Calculated properties

[PBE0] monoclinic Li₃NbS₂Se₂ (Cc), Cc order with 67% unlike pairs (remark: doubtful: it includes the strain energy of another functional's geometry): energy relative to the Cmm2 order = 0.967 meV/atom